When Ga8 Gd2 Mn1 [P4/mmm] is calculated with PBE+U, the net moment is 1.08 μB per atom.

We ran PBE on Br1 I1 K2 [P4/mmm] and found that its theoretical band gap is 4.02 eV.